Computed values

DFT (PBEsol) predicts that the band of the bend of H bonded to two Si (one mode per cell) at the reacting site after the step SiH3* → SiH* + H2(g) (at two bonded surface atoms (Ge-SiH3 and Ge-H)) on otherwise H-saturated Si(110) surface (1.3 nm² cell) (remark: not checked against measurements; the product may have lower forms; rough, from few k-points) has an infrared intensity (per cell, summed over both in-plane directions) of 930 km/mol.

rev-vdW-DF2 gives the band of the O-H stretch of OH bonded to Si (one mode per cell) at the reacting site after the step O-H* + O-Hf(NEtMe)3* → (O)2Hf(NEtMe)2* + HNEtMe (earlier: Hf(NEtMe)4 binds at O-H and loses NEtMe as HNEtMe) on amorphous SiO2 with 4.1 OH per nm² (1.5 nm² cell) (remark: not checked against measurements; one small patch, and a learned potential made the glass; the product may have lower forms) an infrared intensity (per cell, field normal to the surface) of 0.9 km/mol.